Calculated properties

Within r²SCAN-L, monoclinic SiPtO4 (space group P2/m) is found to have a calculated smallest direct gap of 0.397 eV.